{"compound": "reaction Ru(dmbd)(CO)3* → Ru(CH3C(CH2)C(CH2)CH2)(CO)3* + H* on Ru(10-15)", "system": "dmbd: 2,3-dimethylbutadiene", "method": "RPBE//rev-vdW-DF2", "remark": "it probably has a faster way to split; only an estimate, as no saddle converged", "activation energy (Ea) relative to the adsorbed reactant state [eV]": 1.09, "TS energy vs. gas-phase reactant [eV]": -0.30}
{"compound": "aqueous conversion of [Co(C4H4O6)(H2O)4]⁺ (octahedral, singlet, ligand bound by 1 alcohol O and 1 carboxyl O, protonated at alcohol O and carboxyl O) to [Co(C4H4O6)(H2O)3]⁺ (octahedral, singlet, ligand bound by 1 alcohol OH and 2 carboxyl O, protonated at alcohol O and coordinated alcohol O)", "system": "balanced by liquid water; ligand, in any protonation state: L-tartrate", "method": "r2SCAN-D4/SMD//B3LYP-D4 with no outer waters", "remark": "not checked against measurements", "change in standard Gibbs free energy at 25 °C [kJ mol⁻¹]": 14.8}